DFT results

We ran HSE06 hybrid DFT on a nearest-neighbor Bi_Si–S_Si pair in c-Si (charge 0, spin 1/2, about Cs symmetry, nucleus: Si with 4 Si at 2.35 to 2.37 Å, 3.73 Å from the atom with the most spin, mean of 2 alike) (remark: probably depends on the cell's size; the isotropic part lacks core polarization) and found that its ²⁹Si A-tensor principal component of least magnitude is -17.7 MHz, its intermediate-magnitude principal value of the ²⁹Si hyperfine tensor is -18.9 MHz and its largest-magnitude principal value of the ²⁹Si hyperfine tensor is -21.1 MHz.

We ran HSE06 hybrid DFT on a Pd_Si center in beta-Si3N4 (No. 176) (charge 0, spin 1, about C1 symmetry, nucleus: Si with 4 N at 1.71 to 1.75 Å, 2.89 Å from the atom with the most spin) (remark: the ground state is unsure; the isotropic part lacks core polarization) and found that its ²⁹Si A-tensor principal component of least magnitude is 5.62 MHz, its intermediate-magnitude principal value of the ²⁹Si hyperfine tensor is 6.92 MHz and its largest-magnitude principal value of the ²⁹Si hyperfine tensor is 7.00 MHz.

When a nearest-neighbor Mg_Si–Li_i pair in α-quartz SiO2 (charge +1, spin 1, about C2 symmetry, nucleus: Si with 4 O at 1.60 to 1.63 Å, 3.69 Å from the atom with the most spin, mean of 2 alike) is calculated with HSE06 hybrid DFT (remark: the ground state is unsure; the isotropic part lacks core polarization), the ²⁹Si A-tensor principal component of least magnitude is 1.16 MHz, the intermediate-magnitude principal value of the ²⁹Si hyperfine tensor is 1.73 MHz and the largest-magnitude principal value of the ²⁹Si hyperfine tensor is 1.81 MHz.

We ran HSE06 hybrid DFT on a nearest-neighbor Al_Si–B_Si pair in 3C-SiC (No. 216) (3C polytype, charge -1, spin 1/2, about Cs symmetry, nucleus: Si with 4 C at 1.88 to 1.90 Å, 1.89 Å from the atom with the most spin, mean of 2 alike) (remark: the isotropic part lacks core polarization) and found that its ²⁹Si A-tensor principal component of least magnitude is 20.2 MHz, its intermediate-magnitude principal value of the ²⁹Si hyperfine tensor is 21.7 MHz and its largest-magnitude principal value of the ²⁹Si hyperfine tensor is 23.1 MHz.

When a nearest-neighbor Al_Si–Va_O pair in zircon-type ZrSiO4 (charge 0, spin 1/2, about Cs symmetry, nucleus: Si with 4 O at 1.63 to 1.65 Å, 5.51 Å from the atom with the most spin) is calculated with HSE06 hybrid DFT (remark: the isotropic part lacks core polarization), the ²⁹Si A-tensor principal component of least magnitude is -15.4 MHz, the intermediate-magnitude principal value of the ²⁹Si hyperfine tensor is -15.6 MHz and the largest-magnitude principal value of the ²⁹Si hyperfine tensor is -17.3 MHz.

When a nearest-neighbor Si_Hf–Va_Hf pair in hafnon (HfSiO4) (charge 0, spin 1, about C1 symmetry, nucleus: Si with 4 O at 1.59 to 1.67 Å, part of the defect, 3.97 Å from the atom with the most spin) is calculated with HSE06 hybrid DFT (remark: the isotropic part lacks core polarization), the ²⁹Si A-tensor principal component of least magnitude is 0.18 MHz, the intermediate-magnitude principal value of the ²⁹Si hyperfine tensor is 0.33 MHz and the largest-magnitude principal value of the ²⁹Si hyperfine tensor is -0.36 MHz.